| Compound | Symmetry | System | Functional | Remark | Result |
|---|---|---|---|---|---|
| 2H-MoS2 | P63/mmc | Ti on Mo's site, 2H polytype, at the measured lattice, charge -2, atom: S with 1 Ti at 2.40 Å and 2 Mo at 2.41 Å, 2.4 Å from the defect | r²SCAN ΔSCF | such values missed their lab check, which had only other elements | S 2p BE shift vs. pristine crystal -1.32 eV; initial-state contribution to the S 2p core-level shift relative to the perfect crystal -1.35 eV; final-state term of the S 2p CLS (referenced to the defect-free bulk) 0.03 eV |
| α-quartz SiO2 | - | zirconium substitutional on silicon complexed with a sulfur substitutional on oxygen, charge 0, atom: S with 1 Si at 2.05 Å and 1 Zr at 2.40 Å, part of the defect | PBEsol ΔSCF on r²SCAN geometries | such values missed their lab check, which had only other elements | S 2p core-level shift with respect to S_O in the 0 charge state -0.59 eV |
| beta-Ga2O3 | - | sulfur substitutional on oxygen, charge +2, on the O site with 3 Ga at 1.84 to 1.94 Å, atom: S with 1 O at 1.69 Å and 3 Ga at 2.25 to 2.68 Å, part of the defect | r²SCAN ΔSCF | such values missed their lab check, which had only other elements | S 2p core-level shift with respect to S_O in the 0 charge state 2.99 eV; initial-state contribution to the S 2p core-level shift relative to substitutional S on the O site in charge state 0 2.90 eV; core-hole screening contribution to the S 2p binding-energy shift with respect to substitutional S_O with charge 0 0.09 eV |
| zincite (ZnO) | - | missing oxygen atom complexed with a sulfur substitutional on oxygen, charge 0, atom: S with 4 Zn at 2.24 to 2.27 Å, part of the defect | PBEsol ΔSCF on r²SCAN geometries | such values missed their lab check, which had only other elements | S 2p core-level shift with respect to S_O in the 0 charge state 0.00 eV |
| 2H-WS2 | P63/mmc | vacancy of S next to a vacancy of S, 2H polytype, at the measured lattice, charge 0, atom: S with 3 W at 2.39 to 2.44 Å, 3.0 Å from the defect | HSE06 ΔSCF on r²SCAN geometries | such values missed their lab check, which had only other elements | S 2p BE shift vs. pristine crystal 0.08 eV |
| c-Si | - | substitutional sulfur atom complexed with a substitutional sulfur atom, charge 0, atom: S with 3 Si at 2.30 to 2.31 Å, part of the defect | r²SCAN ΔSCF | such values missed their lab check, which had only other elements; one k-point can split like atoms by about 0.3 eV; less sure, as charge may have moved towards the hole | S 2p core-level shift with respect to S_Si in the 0 charge state -0.47 eV; core-hole screening contribution to the S 2p binding-energy shift with respect to substitutional S_Si with charge 0 0.20 eV |
| baddeleyite-type HfO2 | - | interstitial fluorine atom complexed with a sulfur substitutional on oxygen, charge -1, on the O site with 3 Hf at 2.04 to 2.14 Å, atom: S with 4 Hf at 2.41 to 2.73 Å, 1 F at 2.61 Å and 9 O at 2.61 to 3.06 Å, part of the defect | HSE06 ΔSCF on r²SCAN geometries | such values missed their lab check, which had only other elements | S 2p core-level shift with respect to S_O in the 0 charge state -0.32 eV |